Computed values

a-GaZnO (Ga:Zn = 2:1), Ga atom (bonded to 4 O; 3.56 Å from the defect) at interstitial H (charge -1; as H on metal; nearest metals Ga at 1.5 Å, Zn at 2.4 Å, Ga at 2.5 Å, Ga at 2.9 Å and Ga at 3.3 Å) by LAK on r2SCAN geometries (remark: such values missed their lab check; a learned potential made the glass; usually not the lowest form at this charge; the sign means little, as η is near 1) → C_Q(⁷¹Ga) 13.7 MHz